formula & symmetry & system & method & result \\
\hline
SbSe$_2$ & - & neutral V$_{\mathrm{Sb}}$ center in a sheet, 48-atom supercell & r2SCAN & height between the outermost atoms 3.309 Å; mean outward shift of the defect site's first shell of neighbours 0.041 Å; largest shift of a host atom 0.171 Å \\
BiNO$_5$Sr & P1, #1 & As$_{\mathrm{Bi}}$ center, sublattice concentration 1/4 & DD-r2SCANH & calculated widest gap near the Fermi level 4.514 eV; calculated gap between filled and empty levels 4.514 eV \\